Simulation summary

At the optB86b-vdW on r2SCAN geometries level, Fe migration by the vacancy mechanism in ScAl (Pm-3m) (on Sc's site, paired with a vacancy of Sc) (remark: not checked against measurements; may not be converged with the cell's size) shows a vacancy–solute binding energy, positive for attraction of 0.19 eV.
According to PBEsol on r2SCAN geometries, Mn diffusing by the vacancy mechanism in NbAl$_3$ (niobium trialuminide) (#139) (Al-site substitutional–vacancy pair, vacancy also on the Al site) (remark: not checked against measurements) has a vacancy–solute binding energy, positive for attraction of -0.07 eV.